First-principles data

- Al₂Pd₂Mg (P-3m1, trigonal): r2SCAN colour CIELAB (L*) 77, colour CIELAB (a*) 13, colour CIELAB (b*) 8, colour CIELAB (C*) 15
- Tl2GaPuBr6 (P21/c): r2SCAN+U mean Bader charge (Tl) 0.72 e, mean Bader charge (Ga) 0.70 e, mean Bader charge (Pu) 1.93 e, mean Bader charge (Br) -0.68 e